First-principles data

Crystal; Case; Theory; Remark; Thermochemical threshold energy at 0 K [eV]
gas-phase dissociative ionization e⁻ + SeH(tBu) → SeH + tBu⁺ + 2 e⁻; -; CCSD(T)//ωB97X-D3(BJ); not checked against measurements; 9.38
gas-phase ion-pair formation e⁻ + ZrMe2 → ZrMe⁺ + CH3⁻ + e⁻; -; B2GP-PLYP-D3(BJ)//ωB97X-D3(BJ); "not checked against measurements; a ground state's spin is unsure"; 9.11
gas-phase electron-impact dissociative ionization SiF₂(NCO) + e⁻ → NCO⁺ + SiF₂ + 2e⁻; -; CCSD(T)//ωB97X-D3(BJ); not checked against measurements; 14.64
the gas-phase dissociative electron attachment e⁻ + α-terpinene → C10H15⁻ (SMILES C[C](C)C1=CC=C(C)CC1) + H; parent molecule: 1-isopropyl-4-methyl-1,3-cyclohexadiene; r2SCAN-D4//ωB97X-D3(BJ); not checked against measurements; 2.49
gas-phase electron-impact dissociative ionization Si(OH)₄ + e⁻ → OH⁺ + Si(OH)₃ + 2e⁻; -; B2GP-PLYP-D3(BJ)//ωB97X-D3(BJ); not checked against measurements; 18.75
the gas-phase dissociative ionization e⁻ + SO2F2 → SO2F + F⁺ + 2 e⁻; -; B2GP-PLYP-D3(BJ)//ωB97X-D3(BJ); not checked against measurements; 21.75
gas-phase dissociative electron attachment e⁻ + GeMe2Cl2 → GeMeCl2⁻ + CH3; -; CCSD(T)//ωB97X-D3(BJ); not checked against measurements; 0.53
the gas-phase dissociative electron attachment e⁻ + MeCHO → CH3CO + H⁻; parent molecule: acetaldehyde; PBE0-D3(BJ)//ωB97X-D3(BJ); not checked against measurements; 3.07
gas-phase dissociative electron attachment e⁻ + Si(O)Me → SiMe + O⁻; -; ωB97M-V//ωB97X-D3(BJ); not checked against measurements; 4.61
gas-phase electron-impact dissociative ionization ScCl₃(C₂H₄) + e⁻ → C₂H₄⁺ + ScCl₃ + 2e⁻; -; B2GP-PLYP-D3(BJ)//ωB97X-D3(BJ); not checked against measurements; 11.16
gas-phase dissociative ionization e⁻ + SnMeF2 → SnF2 + CH3⁺ + 2 e⁻; -; B2GP-PLYP-D3(BJ)//ωB97X-D3(BJ); not checked against measurements; 10.44
the gas-phase dissociative ionization e⁻ + CrBr4 → CrBr3 + Br⁺ + 2 e⁻; -; ωB97M-V//ωB97X-D3(BJ); "not checked against measurements; unsure, as CCSD(T) disagrees"; 13.31
gas-phase dissociative ionization e⁻ + CH2NMe2 → CH3N(CH)CH3⁺ + H + 2 e⁻; parent molecule: dimethylaminomethyl radical; CCSD(T)//ωB97X-D3(BJ); not checked against measurements; 10.43
gas-phase dissociative electron attachment e⁻ + MeCN → CN + CH3⁻; parent molecule: acetonitrile; B2GP-PLYP-D3(BJ)//ωB97X-D3(BJ); not checked against measurements; 5.43
gas-phase dissociative ionization e⁻ + Mg(NH2)(NEtMe) → Mg(NH2)⁺ + NEtMe + 2 e⁻; -; ωB97M-V//ωB97X-D3(BJ); not checked against measurements; 10.00
gas-phase ion-pair formation e⁻ + AlMe3(OH2) → AlMe2(OH2)⁺ + CH3⁻ + e⁻; -; PBE0-D3(BJ)//ωB97X-D3(BJ); not checked against measurements; 8.60